Simulation summary

r²SCAN predicts that a Ga atom (bonded to 4 O; 3.21 Å from the defect) at interstitial H (charge -1; as a hydroxyl; nearest metals Ga at 2.5 Å, Ga at 2.6 Å, Ga at 2.8 Å, Ga at 3.0 Å and Ga at 3.2 Å) in amorphous In-Ga oxide (In:Ga = 1:5) (remark: not checked against measurements; a learned potential made the glass; metals trap two of the electrons, and in HSE06 such forms are almost never as stable as charge +1; includes a lasting rearrangement of the glass; without the cell's charged background, about 0.2 eV higher per unit of positive charge; with the core hole its sign may differ) has an initial-state Ga 1s core-level shift (CLS) from the mean Ga binding energy in the defect-free film of -0.12 eV and a Ga 1s binding energy shift without final-state effects, relative to the same atom in the absence of the defect of 0.32 eV. r²SCAN gives a Ga atom (bonded to 4 O; 2.80 Å from the defect) at interstitial H (charge -1; as a hydroxyl; nearest metals Zn at 2.5 Å, Ga at 2.5 Å, Zn at 2.6 Å, Ga at 2.8 Å and Ga at 3.0 Å) in amorphous ternary oxide containing gallium and zinc in a mole ratio of 5 to 1 (remark: not checked against measurements; a learned potential made the glass; metals trap two of the electrons; without the cell's charged background, about 0.2 eV higher per unit of positive charge; with the core hole its sign may differ) an initial-state Ga 1s core-level shift (CLS) from the mean Ga binding energy in the defect-free film of -0.12 eV and a Ga 1s binding energy shift without final-state effects, relative to the same atom in the absence of the defect of -0.09 eV. r²SCAN gives a Ga atom (bonded to 5 O; to 4 O without the defect; 2.55 Å from the defect) at interstitial H (charge +1; as a hydroxyl; nearest metals Zn at 2.4 Å, Zn at 2.5 Å, Ga at 2.6 Å, Zn at 2.7 Å and Ga at 3.0 Å) in amorphous ternary oxide containing gallium and zinc in a mole ratio of 2 to 1 (remark: not checked against measurements; a learned potential made the glass; includes a lasting rearrangement of the glass; without the cell's charged background, about 0.2 eV higher per unit of positive charge; with the core hole its sign may differ) an initial-state Ga 1s core-level shift (CLS) from the mean Ga binding energy in the defect-free film of 0.09 eV and a Ga 1s binding energy shift without final-state effects, relative to the same atom in the absence of the defect of 0.18 eV. r²SCAN gives a Ga atom (bonded to 4 O; 3.53 Å from the defect) at an O vacancy holding one H (charge +1; as H on metal; the missing O was bonded to 1 Ga and 3 Zn; nearest metals Zn at 1.8 Å, Zn at 2.0 Å, Zn at 2.3 Å, Ga at 2.9 Å and Zn at 3.4 Å) in a-InGaZnO (In:Ga:Zn = 2:1:3) (remark: not checked against measurements; a learned potential made the glass; without the cell's charged background, about 0.2 eV higher per unit of positive charge; with the core hole its sign may differ) an initial-state Ga 1s core-level shift (CLS) from the mean Ga binding energy in the defect-free film of -0.29 eV and a Ga 1s binding energy shift without final-state effects, relative to the same atom in the absence of the defect of -0.09 eV. r²SCAN gives a Ga atom (bonded to 4 O; 3.37 Å from the defect) at interstitial H (charge +1; as a hydroxyl; nearest metals Ga at 2.6 Å, Zn at 2.6 Å, In at 2.7 Å, In at 2.7 Å and In at 2.7 Å) in a-InGaZnO (In:Ga:Zn = 2:3:1) (remark: not checked against measurements; a learned potential made the glass; the structure isn't a minimum in HSE06; includes a lasting rearrangement of the glass; without the cell's charged background, about 0.2 eV higher per unit of positive charge; with the core hole its sign may differ) an initial-state Ga 1s core-level shift (CLS) from the mean Ga binding energy in the defect-free film of -0.13 eV and a Ga 1s binding energy shift without final-state effects, relative to the same atom in the absence of the defect of -0.27 eV. r²SCAN gives a Ga atom (bonded to 4 O; 2.99 Å from the defect) at interstitial H (charge -1; as a hydroxyl; nearest metals Zn at 2.6 Å, Zn at 2.7 Å, Ga at 2.7 Å, In at 2.8 Å and Ga at 2.9 Å) in a-InGaZnO (In:Ga:Zn = 1:3:2) (remark: not checked against measurements; a learned potential made the glass; metals trap two of the electrons, and in HSE06 such forms are almost never as stable as charge +1; without the cell's charged background, about 0.2 eV higher per unit of positive charge; with the core hole its sign may differ) an initial-state Ga 1s core-level shift (CLS) from the mean Ga binding energy in the defect-free film of 0.31 eV and a Ga 1s binding energy shift without final-state effects, relative to the same atom in the absence of the defect of 0.11 eV. r²SCAN predicts that a Ga atom (bonded to 5 O; 3.81 Å from the defect) at an O vacancy (charge +2; the missing O was bonded to 3 Ga; nearest metals Ga at 1.8 Å, Ga at 2.1 Å, Ga at 2.8 Å, In at 3.1 Å and Ga at 3.5 Å) in amorphous ternary oxide containing indium and gallium in a mole ratio of 1 to 2 (remark: not checked against measurements; a learned potential made the glass; without the cell's charged background, about 0.2 eV higher per unit of positive charge; with the core hole its sign may differ) has an initial-state Ga 1s core-level shift (CLS) from the mean Ga binding energy in the defect-free film of -0.25 eV and a Ga 1s binding energy shift without final-state effects, relative to the same atom in the absence of the defect of -0.03 eV. r²SCAN gives a Ga atom (bonded to 4 O; 3.80 Å from the defect) at an O vacancy holding one H (charge +1; as H on metal; the missing O was bonded to 1 Ga and 2 Zn; nearest metals Zn at 1.6 Å, Zn at 1.9 Å, Ga at 2.8 Å, Ga at 3.2 Å and Ga at 3.4 Å) in amorphous Ga-Zn oxide (Ga:Zn = 1:1) (remark: not checked against measurements; a learned potential made the glass; includes a lasting rearrangement of the glass; without the cell's charged background, about 0.2 eV higher per unit of positive charge; with the core hole its sign may differ) an initial-state Ga 1s core-level shift (CLS) from the mean Ga binding energy in the defect-free film of 0.39 eV and a Ga 1s binding energy shift without final-state effects, relative to the same atom in the absence of the defect of -0.03 eV. r²SCAN predicts that a Ga atom (bonded to 4 O; 2.88 Å from the defect) at an O vacancy with one H 2.8 Å away (charge -1; as H on metal; the missing O was bonded to 2 In, 1 Ga and 1 Zn; the metals nearest to the vacant site are In at 1.5 Å, In at 2.1 Å, Zn at 2.2 Å, Ga at 2.2 Å and Ga at 3.4 Å) in a-InGaZnO (In:Ga:Zn = 3:1:2) (remark: not checked against measurements; a learned potential made the glass; metals trap two of the electrons, and in HSE06 such forms are almost never as stable as charge +1; without the cell's charged background, about 0.2 eV higher per unit of positive charge; with the core hole its sign may differ) has an initial-state Ga 1s core-level shift (CLS) from the mean Ga binding energy in the defect-free film of 0.23 eV and a Ga 1s binding energy shift without final-state effects, relative to the same atom in the absence of the defect of 0.01 eV. r²SCAN predicts that a Ga atom (bonded to 4 O; to 5 O without the defect; 2.36 Å from the defect) at an O vacancy with one H 3.0 Å away (charge +1; as H on metal; the missing O was bonded to 2 In and 2 Ga; the metals nearest to the vacant site are In at 2.2 Å, Ga at 2.4 Å, Ga at 2.4 Å, In at 2.8 Å and Ga at 3.4 Å) in amorphous ternary oxide containing indium and gallium in a mole ratio of 1 to 1 (remark: not checked against measurements; a learned potential made the glass; without the cell's charged background, about 0.2 eV higher per unit of positive charge; with the core hole its sign may differ) has an initial-state Ga 1s core-level shift (CLS) from the mean Ga binding energy in the defect-free film of 0.14 eV and a Ga 1s binding energy shift without final-state effects, relative to the same atom in the absence of the defect of 0.00 eV. r²SCAN gives a Ga atom (bonded to 5 O; 3.78 Å from the defect) at interstitial H (charge -1; as H on metal; nearest metals Ga at 1.7 Å, Zn at 1.9 Å, Zn at 2.6 Å, Ga at 3.1 Å and Ga at 3.3 Å) in a-InGaZnO (In:Ga:Zn = 1:4:1) (remark: not checked against measurements; a learned potential made the glass; usually not the lowest form at this charge; without the cell's charged background, about 0.2 eV higher per unit of positive charge; with the core hole its sign may differ) an initial-state Ga 1s core-level shift (CLS) from the mean Ga binding energy in the defect-free film of -0.42 eV and a Ga 1s binding energy shift without final-state effects, relative to the same atom in the absence of the defect of -0.41 eV. r²SCAN gives a Ga atom (bonded to 4 O; 2.50 Å from the defect) at an O vacancy with one H 2.7 Å away (charge -1; as H on metal; the missing O was bonded to 1 In, 1 Ga and 1 Zn; the metals nearest to the vacant site are Zn at 1.8 Å, In at 1.8 Å, In at 2.8 Å, In at 2.9 Å and Ga at 3.1 Å) in a-InGaZnO (In:Ga:Zn = 4:2:3) (remark: not checked against measurements; a learned potential made the glass; metals trap two of the electrons, and in HSE06 such forms are almost never as stable as charge +1; without the cell's charged background, about 0.2 eV higher per unit of positive charge; with the core hole its sign may differ) an initial-state Ga 1s core-level shift (CLS) from the mean Ga binding energy in the defect-free film of -0.40 eV and a Ga 1s binding energy shift without final-state effects, relative to the same atom in the absence of the defect of -0.06 eV. r²SCAN gives a Ga atom (bonded to 4 O; 3.31 Å from the defect) at interstitial H (charge -1; as a hydroxyl; nearest metals Ga at 2.4 Å, Ga at 2.4 Å, Ga at 2.9 Å, Ga at 3.3 Å and Ga at 3.4 Å) in Ga2O3 (amorphous) (remark: not checked against measurements; a learned potential made the glass; metals trap two of the electrons; includes a lasting rearrangement of the glass; without the cell's charged background, about 0.2 eV higher per unit of positive charge; with the core hole its sign may differ) an initial-state Ga 1s core-level shift (CLS) from the mean Ga binding energy in the defect-free film of 0.28 eV and a Ga 1s binding energy shift without final-state effects, relative to the same atom in the absence of the defect of 0.15 eV. r²SCAN gives a Ga atom (bonded to 4 O; 2.70 Å from the defect) at interstitial H (charge +1; as a hydroxyl; nearest metals Ga at 2.4 Å, Ga at 2.5 Å, In at 2.6 Å, Ga at 2.7 Å and In at 3.0 Å) in a-InGaZnO (In:Ga:Zn = 1:2:1) (remark: not checked against measurements; a learned potential made the glass; without the cell's charged background, about 0.2 eV higher per unit of positive charge; with the core hole its sign may differ) an initial-state Ga 1s core-level shift (CLS) from the mean Ga binding energy in the defect-free film of 0.03 eV and a Ga 1s binding energy shift without final-state effects, relative to the same atom in the absence of the defect of 0.10 eV. r²SCAN gives a Ga atom (bonded to 4 O; 3.25 Å from the defect) at an O vacancy (charge +2; the missing O was bonded to 1 In, 2 Ga and 1 Zn; nearest metals In at 2.3 Å, Zn at 2.4 Å, Ga at 2.6 Å, Ga at 2.7 Å and Ga at 3.1 Å) in a-InGaZnO (In:Ga:Zn = 3:2:1) (remark: not checked against measurements; a learned potential made the glass; without the cell's charged background, about 0.2 eV higher per unit of positive charge; with the core hole its sign may differ) an initial-state Ga 1s core-level shift (CLS) from the mean Ga binding energy in the defect-free film of 0.01 eV and a Ga 1s binding energy shift without final-state effects, relative to the same atom in the absence of the defect of -0.03 eV. r²SCAN gives a Ga atom (bonded to 4 O; 2.88 Å from the defect) at an O vacancy holding two H (charge +2; as one H on metal and a hydroxyl; the missing O was bonded to 2 In and 1 Zn; nearest metals In at 1.8 Å, Zn at 2.5 Å, Zn at 2.7 Å, In at 2.8 Å and Zn at 3.2 Å) in a-InGaZnO (In:Ga:Zn = 2:1:2) (remark: not checked against measurements; a learned potential made the glass; the structure isn't a minimum in HSE06; includes a lasting rearrangement of the glass; without the cell's charged background, about 0.2 eV higher per unit of positive charge; with the core hole its sign may differ) an initial-state Ga 1s core-level shift (CLS) from the mean Ga binding energy in the defect-free film of -0.06 eV and a Ga 1s binding energy shift without final-state effects, relative to the same atom in the absence of the defect of 0.06 eV.